Simulation summary

r²SCAN predicts that MgRu2O6 (P-31m) has a Ru NQCC (absolute value) of 13.7 MHz, a highest ν_NQR(Ru) of 4.11 MHz, a Vzz(O) of -5.11 ×10²¹ V/m², an EFG asymmetry parameter η at the O site of 0.41, an O NQCC (absolute value) of 3.17 MHz and a highest ν_NQR(O) of 0.921 MHz. r²SCAN predicts that IrRu2Cr (P4/mmm) has a Ru NQCC (absolute value) of 26.1 MHz and a highest ν_NQR(Ru) of 6.96 MHz. r2SCAN+U gives Pt2Co2O7 (Fd-3m) a calculated insulating-spin bandgap of 2.68 eV. r²SCAN predicts that Nb4RhS8 (P6_3/mmc) has a ħω_p (intraband, unscreened) of 1.74 eV, a lowest of the three principal unscreened plasma energies of 1.58 eV, a lowest bulk plasmon energy of 21.55 eV, a solar absorptance αs (opaque) of 61 %, a T_vis of a 10 nm film of 43 % and a hyperbolic bandwidth of 0.00 eV. r2SCAN+rVV10 predicts that CaYTeSe (R3m) has an occupation n_4d per Y atom of 2.2, an occupation n_5s per Te atom of 1.7, a tellurium 5s band centre (filled states only, Fermi level at zero) of -12.59 eV, an occupation n_5p per Te atom of 4.9, a tellurium 5p band centre (filled states only, Fermi level at zero) of -4.16 eV and an occupation n_4p per Se atom of 5.0. HSE gives GdSI (Pmmn) a calculated smallest direct gap of 3.58 eV and a bandgap calculated with spin–orbit coupling (SOC) of 3.40 eV. r²SCAN gives SrZn(OH)4·H2O (P-1) a Zn NQCC (absolute value) of 8.12 MHz and a highest ν_NQR(Zn) of 2.20 MHz. r²SCAN predicts that Sr2MgPt4Ge3 (P-4m2) has a modulus of rigidity of 22.3 GPa, an elastic modulus of 62.5 GPa, a ν of 0.40, a ρ_calc of 9.97 g/cm3, a bulk modulus under hydrostatic loading of 102 GPa and an A^U of 2.7.